At the r²SCAN level, a Zn atom (neighbours O at 1.93, 1.95 and 1.96 Å; nearest metal Ga at 2.67 Å; 4.94 Å from the defect) at an O vacancy holding one H (charge 0; as H on metal; the missing O was bonded to 1 Ga and 2 Zn; nearest metals Zn at 1.8 Å, Zn at 2.1 Å, Zn at 2.7 Å, Zn at 2.8 Å and Ga at 2.8 Å) in amorphous ternary oxide containing gallium and zinc in a mole ratio of 1 to 5 (remark: not checked against measurements; a learned potential made the glass; the structure isn't a minimum in HSE06; the isotropic part lacks core polarization; this form is never the stable one in HSE06) shows a ⁶⁷Zn Fermi contact coupling constant of 216 MHz, a ⁶⁷Zn hyperfine coupling Axx (smallest-magnitude principal value) of 205 MHz, a zinc-67 principal hyperfine parameter A of intermediate magnitude of 206 MHz and a principal value of A(⁶⁷Zn) with the largest magnitude of 236 MHz.
At the r²SCAN level, a Zn atom (neighbours O at 1.90, 1.93 and 1.94 Å; H at 1.76 Å; nearest metal Zn at 2.92 Å; 1.76 Å from the defect) at interstitial H (charge 0; as H on metal; nearest metals Zn at 1.8 Å, Zn at 1.8 Å, In at 2.7 Å, Ga at 2.9 Å and In at 3.1 Å) in reduced-density amorphous InGaZnO4 (ρ = 4.75 g cm⁻³) (remark: a learned potential made the glass; the structure isn't a minimum in HSE06; the isotropic part lacks core polarization; this form is never the stable one in HSE06) shows a ⁶⁷Zn Fermi contact coupling constant of -10.1 MHz, a ⁶⁷Zn hyperfine coupling Axx (smallest-magnitude principal value) of 5.5 MHz, a zinc-67 principal hyperfine parameter A of intermediate magnitude of -12.0 MHz and a principal value of A(⁶⁷Zn) with the largest magnitude of -23.7 MHz.
According to HSE06 on r2SCAN geometries, a Zn atom (neighbours O at 1.89, 2.01, 2.07 and 2.14 Å; nearest metal Zn at 2.79 Å; 2.21 Å from the defect) at an O vacancy (charge +1; the missing O was bonded to 2 Ga and 1 Zn; nearest metals Ga at 1.7 Å, Ga at 1.7 Å, Zn at 2.2 Å, Zn at 2.7 Å and Zn at 3.6 Å) in amorphous ternary oxide containing gallium and zinc in a mole ratio of 1 to 2 (remark: not checked against measurements; a learned potential made the glass; the isotropic part lacks core polarization; this form is never the stable one in HSE06) has a ⁶⁷Zn Fermi contact coupling constant of -4.1 MHz, a ⁶⁷Zn hyperfine coupling Axx (smallest-magnitude principal value) of -1.6 MHz, a zinc-67 principal hyperfine parameter A of intermediate magnitude of -4.7 MHz and a principal value of A(⁶⁷Zn) with the largest magnitude of -6.1 MHz.
According to r²SCAN, a Zn atom (neighbours O at 1.91, 1.94 and 1.95 Å; nearest metal Ga at 3.03 Å; 2.52 Å from the defect) at an O vacancy holding one H (charge 0; as H on metal; the missing O was bonded to 1 In and 2 Zn; nearest metals Zn at 1.8 Å, In at 2.2 Å, Zn at 2.5 Å, Zn at 2.8 Å and Zn at 3.0 Å) in amorphous In-Ga-Zn-O (In:Ga:Zn = 1:3:6) (remark: not checked against measurements; a learned potential made the glass; it may ionize in a larger cell; the isotropic part lacks core polarization; this form is never the stable one in HSE06) has a ⁶⁷Zn Fermi contact coupling constant of 124 MHz, a ⁶⁷Zn hyperfine coupling Axx (smallest-magnitude principal value) of 117 MHz, a zinc-67 principal hyperfine parameter A of intermediate magnitude of 119 MHz and a principal value of A(⁶⁷Zn) with the largest magnitude of 135 MHz.